| Compound | Symmetry | System | Functional | Remark | Surface energy [J/m²] |
|---|---|---|---|---|---|
| SrAl2Te4 | P4/nbm | (101) surface, 7.7 Å film | DFT (LDA) | doubtful: it includes the strain energy of another functional's geometry | 0.61 |
| (11-20)-oriented rhombohedral PrAlH₆ surface | R-3m | 6.3 Å slab | HSE03 | doubtful: it includes the strain energy of another functional's geometry | 0.40 |
| (11-20)-oriented trigonal CuSnSb surface | P3m1 | 10.1 Å slab | DFT (LDA) | doubtful: it includes the strain energy of another functional's geometry | 0.84 |
| (001)-oriented monoclinic Ti₃CuGa₃ surface | C2/m | 13.4 Å slab | DFT (LDA) | doubtful: it includes the strain energy of another functional's geometry | 2.13 |
| (100)-oriented monoclinic Pd₈Al₂Sb surface | C2/m | 19.8 Å slab | HSE03 | doubtful: it includes the strain energy of another functional's geometry | 1.57 |
| (110)-oriented tetragonal Sc₂PdCu surface | P4/mmm | 6.9 Å slab | DFT-r2SCAN | - | 1.38 |
| (010)-oriented monoclinic cadmium diarsenide surface | P2₁/c | 8.0 Å slab | PET-MAD-S 1.6 (machine-learned potential) | - | 0.48 |
| (110)-oriented tetragonal Nb₅W₃ surface | P4/mmm | 6.8 Å slab | PET-OMat-S (machine-learned potential) | - | 2.50 |
| (10-10)-oriented rhombohedral BaCu₂Al surface | R-3m | 12.3 Å slab | HSE12 | doubtful: it includes the strain energy of another functional's geometry | 1.00 |
| (110)-oriented tetragonal Ag₉Cu surface | P4/m | 13.5 Å slab | r2SCAN+D3(BJ)-ATM+SOC | doubtful: it includes the strain energy of another functional's geometry | 1.37 |
| (110)-oriented orthorhombic YLuS₃ surface | Cmcm | 14.3 Å slab | mBEEF | doubtful: it includes the strain energy of another functional's geometry | 0.98 |
| (101)-oriented tetragonal Ti₃Ir₂Pd surface | P4/mmm | 11.1 Å slab | DFT (LDA) | doubtful: it includes the strain energy of another functional's geometry | 2.87 |